Calculated properties

Crystal & Symmetry & Case & Theory & Result \\
\hline
B11 TiAu & - & - & HSE12 & density of states within about 0.4 eV of the Fermi energy 0.334 states/eV per atom \\
Zr6RhAs2 & P31m & neutral Zr vacancy (13-fold site), 27-atom cell & r²SCAN+D3(BJ)-ATM & density of states within about 0.4 eV of the Fermi energy 0.809 states/eV per atom \\
B2 PdAl & - & substitutional Hf on the Pd site (HfPd), x_Hf = 12.5% & BEEF-vdW & density of states within about 0.4 eV of the Fermi energy 0.331 states/eV per atom \\
Nb3Te4 & P63/m & Na substituting for Nb, 1 in 18 & TM & density of states within about 0.4 eV of the Fermi energy 0.437 states/eV per atom \\
Sn5Ge3Te4 & Cm & - & rVV10 & density of states within about 0.4 eV of the Fermi energy 0.267 states/eV per atom; Hill-averaged shear modulus G$_{H}$ 14.41 GPa; VRH Young's modulus 37.67 GPa; largest normal-mode wavenumber at the simulation cell's Brillouin-zone center 202.2 1/cm; formation energy referenced to the Cmcm phases of Sn$_{2}$Te and Ge$_{2}$Te 43.67 meV atom⁻¹; ν (Hill average) 0.306 \\
Hf$_{5}$TiN$_{5}$ & C2/m, #12 & neutral N vacancy (VN) (site 3 of 3), 33-atom supercell & HSE12s & density of states within about 0.4 eV of the Fermi energy 0.351 states/eV per atom \\
TiV$_{4}$Mo & Cmmm, #65 & - & DFT-PBEsol & density of states within about 0.4 eV of the Fermi energy 1.344 states/eV per atom; Hill-averaged shear modulus G$_{H}$ 56.24 GPa; VRH Young's modulus 153.6 GPa; largest normal-mode wavenumber at the simulation cell's Brillouin-zone center 286.3 1/cm; formation energy referenced to the Cmmm phases of V$_{5}$Mo and Ti$_{5}$Mo 17.02 meV atom⁻¹; ν (Hill average) 0.365 \\
Ti$_{8}$C$_{6}$SbAs & P2/m, #10 & - & DFT-r2SCAN & density of states within about 0.4 eV of the Fermi energy 0.524 states/eV per atom; formation energy referenced to the R$\bar{3}$m phases of Ti$_{4}$C$_{3}$As and Ti$_{4}$C$_{3}$Sb 13.22 meV atom⁻¹ \\
Mo2Se8TiW & No. 44 & - & HISS & density of states within about 0.4 eV of the Fermi energy 0.173 states/eV per atom \\
Ti$_{2}$Ni$_{2}$GeSi & Pmc2$_{1}$, #26 & - & vdW-DF-cx & density of states within about 0.4 eV of the Fermi energy 0.539 states/eV per atom \\
InGaSb2 & C222 & neutral Ga vacancy (site 1 of 2), 36-atom cell & MS-PBEl & density of states within about 0.4 eV of the Fermi energy 0.434 states/eV per atom \\
Rh$_{2}$AuIn & P4/mmm, #123 & neutral Au vacancy (VAu), 32-atom supercell & DFT-r2SCAN & density of states within about 0.4 eV of the Fermi energy 0.869 states/eV per atom \\